Computed values

| compound | system | method | remark | result |
|---|---|---|---|---|
| Ti_W substitutional defect in amorphous W₃₉Si₂₃N₃₈ | mean over sites | r²SCAN | not checked against measurements; a learned potential made the glass; sites were chosen for an easy hop of the host's atom | binding energy to a neighbouring W vacancy (positive if they attract) -0.24 eV; barrier to hop into a neighbouring W vacancy 0.90 eV; activation energy of the vacancy hop relative to W's own (barrier difference less binding) -0.33 eV |
| Bi_W substitutional defect in amorphous W₂C | mean over sites | PBEsol on r2SCAN geometries | not checked against measurements; a learned potential made the glass; some hops don't start from their lowest state; some hops differ from the host atom's; only 2 sites gave a value; sites were chosen for an easy hop of the host's atom | binding energy to a neighbouring W vacancy (positive if they attract) 0.44 eV; activation energy of the vacancy hop relative to W's own (barrier difference less binding) -1.35 eV |